{"formula": "orthorhombic zinc beryllium telluride (ZnBe2Te3)", "sg": "Imm2", "xc": "hybrid DFT (HSE06)", "formation energy from the elements [eV atom⁻¹]": -0.53}
{"formula": "Ta8B11", "sg": "Cmcm", "xc": "DFT (r2SCAN)", "formation energy from the elements [eV atom⁻¹]": -0.82}
{"formula": "orthorhombic lithium niobium oxide (LiNb2O5)", "sg": "Cmmm", "xc": "hybrid DFT (HSE06)", "formation energy from the elements [eV atom⁻¹]": -2.56}
{"formula": "rhombohedral LiBiZn14Ge16O48", "sg": "R3", "case": "no spin", "xc": "r²SCANh", "formation energy from the elements [eV atom⁻¹]": -1.76}
{"formula": "tetragonal hafnium titanium nitride (Hf2TiN3)", "sg": "I4/mmm", "xc": "DFT (PBEsol)", "formation energy from the elements [eV atom⁻¹]": -1.87}
{"formula": "tetragonal dihafnium selenide", "sg": "P4/nmm", "xc": "r²SCAN+rVV10", "formation energy from the elements [eV atom⁻¹]": -0.88}
{"formula": "hexagonal magnesium boronitride", "xc": "hybrid DFT (HSE06)", "formation energy from the elements [eV atom⁻¹]": -0.90}
{"formula": "orthorhombic zirconium tungsten silicide (ZrWSi)", "sg": "Pnma", "xc": "DFT (r2SCAN)", "formation energy from the elements [eV atom⁻¹]": -0.68}
{"formula": "tetragonal intermetallic Ti8CoOs3", "sg": "P4/mmm", "xc": "DFT (r2SCAN)", "formation energy from the elements [eV atom⁻¹]": -0.45}
{"formula": "rhombohedral calcium gold phosphide (Ca2AuP)", "sg": "R-3m", "xc": "r²SCAN+rVV10", "formation energy from the elements [eV atom⁻¹]": -1.01}
{"formula": "tetragonal lead zinc beryllium selenide (PbZn15Be16Se32)", "sg": "I-4", "xc": "HSEsol", "formation energy from the elements [eV atom⁻¹]": -0.86}
{"formula": "rhombohedral calcium bismuth sulfide (CaBi2S4)", "sg": "R-3m", "xc": "HSE06+D3", "formation energy from the elements [eV atom⁻¹]": -0.97}
{"formula": "orthorhombic titanium iron arsenide (Ti4Fe2As3)", "sg": "Amm2", "xc": "DFT (r2SCAN)", "formation energy from the elements [eV atom⁻¹]": -0.76}
{"formula": "NbFeAl", "sg": "Cmcm", "xc": "DFT (r2SCAN)", "formation energy from the elements [eV atom⁻¹]": -0.30}
{"formula": "orthorhombic rubidium copper oxide (RbCuO2)", "sg": "Cmcm", "xc": "hybrid DFT (HSE06)", "formation energy from the elements [eV atom⁻¹]": -0.94}
{"formula": "melilite-type Ba2MnSi2O7", "xc": "hybrid DFT (HSE06)", "formation energy from the elements [eV atom⁻¹]": -2.94}